Computed values

With r²SCAN, we obtain for ZnNi5Se8 (space group F-43m) a DOS at the Fermi level of 0.46 per eV per atom.
Calculations on NiAu6Zn5 (space group Immm) with r²SCAN yield a DOS at the Fermi level of 0.34 per eV per atom.
With r²SCAN, we obtain for Al2 Ni8 Si1 (space group C2/m, No. 12) a DOS at the Fermi level of 0.77 per eV per atom.
Calculations on La2 Ni1 Pt3 Zn4 (space group P-4m2, No. 115) with r²SCAN yield a DOS at the Fermi level of 0.42 per eV per atom.
With r²SCAN, we obtain for Dy3 Ge3 Ru2 (space group Cmcm, No. 63) a DOS at the Fermi level of 0.39 per eV per atom.
Calculations on Bi1 Cu1 Sn1 Te3 (space group P2₁/m, No. 11) with r2SCAN+rVV10 yield a DOS at the Fermi level of 0.27 per eV per atom.
With r²SCAN, we obtain for Al1 Ga1 Mg1 (space group Pnma, No. 62) a DOS at the Fermi level of 0.28 per eV per atom.
With r²SCAN, we obtain for Ag2 In1 Tm1 (space group Fm-3m, No. 225) a DOS at the Fermi level of 0.33 per eV per atom.
Calculations on Y8NiSn2 (space group C2/m) with r²SCAN yield a DOS at the Fermi level of 0.78 per eV per atom.
Calculations on Ca2 Pd9 Sc1 (space group P4/mmm, No. 123) with r²SCAN yield a DOS at the Fermi level of 0.67 per eV per atom.
Calculations on Mg3Rh2CuIn3 (space group P-62m) with r²SCAN yield a DOS at the Fermi level of 0.37 per eV per atom.
With r²SCAN, we obtain for Y2Cu2B2CN (space group P4mm) a DOS at the Fermi level of 0.22 per eV per atom.
Calculations on B1 S2 Sc4 Se1 (space group I-4m2, No. 119) with r²SCAN yield a DOS at the Fermi level of 0.25 per eV per atom.
Calculations on NbMo3B4 (space group Amm2) with r²SCAN yield a DOS at the Fermi level of 0.38 per eV per atom.
Calculations on Cu4 Sc3 (space group I4/mmm, No. 139) with r²SCAN yield a DOS at the Fermi level of 0.50 per eV per atom.
Calculations on Ga1 Si1 Zr1 (space group Cmcm, No. 63) with r²SCAN yield a DOS at the Fermi level of 0.41 per eV per atom.
Calculations on Rh1 Sr2 Zn2 (space group C2/m, No. 12) with r²SCAN yield a DOS at the Fermi level of 0.44 per eV per atom.
With r²SCAN, we obtain for Nb4MnSi3 (space group I4/mcm) a DOS at the Fermi level of 0.31 per eV per atom.
With r²SCAN, we obtain for Sc2 Zn8 Zr1 (space group Immm, No. 71) a DOS at the Fermi level of 0.48 per eV per atom.
Calculations on Pt1 S3 Y8 (space group P6₃mc, No. 186) with r2SCAN+rVV10 yield a DOS at the Fermi level of 0.61 per eV per atom.
Calculations on Al2 Ga1 Pd5 (space group Pbam, No. 55) with r²SCAN yield a DOS at the Fermi level of 0.38 per eV per atom.
With r²SCAN, we obtain for Ti2PdAu6 (space group C2/m) a DOS at the Fermi level of 0.56 per eV per atom.
With r²SCAN, we obtain for C3 N2 V8 (space group C2/m, No. 12) a DOS at the Fermi level of 0.66 per eV per atom.
Calculations on Mg11 Y3 (space group Immm, No. 71) with r²SCAN yield a DOS at the Fermi level of 0.65 per eV per atom.